Simulation summary

BaBi2Zn (space group I4/mmm) / r²SCAN+rVV10, for the best-conducting or the mean polarisation (remark: above a zero of ε1 at 1.55 eV that is too damped to count) / first plasmon energy E_p (best-conducting or mean polarisation) 11.21 eV
AlCoFe6 (space group R-3m) / r²SCAN, for the best-conducting or the mean polarisation (remark: above a zero of ε1 at 6.55 eV that is too damped to count) / first plasmon energy E_p (best-conducting or mean polarisation) 16.95 eV
Ge2Hf5Sb2 (space group Cmce) / r²SCAN, for the best-conducting or the mean polarisation (remark: above a zero of ε1 at 0.45 eV that is too damped to count) / first plasmon energy E_p (best-conducting or mean polarisation) 18.14 eV
La5Ni2Al3 (space group Cmcm) / r²SCAN, for the best-conducting or the mean polarisation (remark: above a zero of ε1 at 0.82 eV that is too damped to count) / first plasmon energy E_p (best-conducting or mean polarisation) 11.87 eV
CoCuSc2Sn2 (space group P3m1) / r²SCAN+rVV10, for the best-conducting or the mean polarisation (remark: above a zero of ε1 at 0.52 eV that is too damped to count) / first plasmon energy E_p (best-conducting or mean polarisation) 14.91 eV
C4GaTi3 (space group Pm-3m), wavelength: 532, thickness: 10 / PBEsol, for the best-conducting or the mean polarisation (remark: above a zero of ε1 at 1.34 eV that is too damped to count) / first plasmon energy E_p (best-conducting or mean polarisation) 11.35 eV
Sn2Th (space group Cmcm) / r²SCAN+rVV10, for the best-conducting or the mean polarisation (remark: above a zero of ε1 at 2.32 eV that is too damped to count) / first plasmon energy E_p (best-conducting or mean polarisation) 14.02 eV
LaGeBi (space group Cmcm) / r²SCAN, for the best-conducting or the mean polarisation (remark: above a zero of ε1 at 2.39 eV that is too damped to count) / first plasmon energy E_p (best-conducting or mean polarisation) 13.84 eV